Computed values

- Zr3BiTe (P21/m): r²SCAN+rVV10 shear modulus of elasticity 43 GPa, Young modulus 109 GPa
- triclinic Hf₃Lu₄O₁₂ (P-1): r²SCAN shear modulus of elasticity 83 GPa, Young modulus 217 GPa